## 3C-GaN (thickness 10 µm, doping 2e16 cm⁻³)
Quantum ESPRESSO (PBE) results
reverse breakdown voltage VBR: 288 V
tunneling current density at breakdown (log10): -2.77 A/cm²
electron drift velocity under breakdown conditions: 1.18 10⁷ cm/s
hole ionisation threshold energy: 2.80 eV